First-principles data

[r2SCAN with spin–orbit coupling] LaFeNi3Cu (No. 187): magneto-crystalline anisotropy energy density K_MCA = -1.76 MJ/m³, E_MCA = -0.97 meV per magnetic atom, total spin magnetisation (μ₀M_spin) = 0.50 T
[r2SCAN] Li3Ca2RuO6 (No. 12): calculated Eg^dir = 1.71 eV